Computed values

r2SCAN+rVV10 gives a P adatom on bare TiN(100) (remark: the program warned about an electronic state) a shortest distance to an N atom at the most stable adsorption site of 1.75 angstrom, a vertical adatom height in the most favourable adsorption site, referenced to the clean surface's outermost atom of 1.56 angstrom, a Bader charge at the lowest-energy site of -0.13 e and an absolute Hirshfeld spin moment of the adatom at its most stable site of 0.00 Bohr magnetons.